First-principles data

We ran r²SCAN+D4 on InSe [F-43m] and found that its formation energy from the elements is -0.3 eV/atom. When InSe (phase not stated) is measured, the formation enthalpy is -118 kJ/mol (powder, 298.15 K, uncertainty 13 kJ/mol, auxiliary data not documented, oxygen combustion calorimetry).